Calculations on Co4Rh (I4/m) (+2% biaxial strain in the (001) plane) with SevenNet-l3i5 (machine-learned potential) yield an energy relative to the unstrained cell of 2.996 meV/atom and a mean in-plane stress, positive in tension of 1.875 GPa.

Calculations on Zn3S2Se (P3m1) (+3% biaxial strain in the (0001) plane, other dimensions held) with Stillinger-Weber (force field) yield an energy relative to the unstrained cell of 21.04 meV/atom and a mean in-plane stress, positive in tension of 5.167 GPa.

Calculations on Al2SiS (I-42d) (+1% uniaxial strain along [100]) with PET-MAD-S 1.6 (machine-learned potential) yield an energy relative to the unstrained cell of 0.330 meV/atom and a uniaxial stress, positive in tension of 0.534 GPa.

Calculations on ZnInAsSe (R3m) (+1% biaxial strain in the (0001) plane, other dimensions held) with MACE-MPA-0 (machine-learned potential) yield an energy relative to the unstrained cell of 2.070 meV/atom and a mean in-plane stress, positive in tension of 1.208 GPa.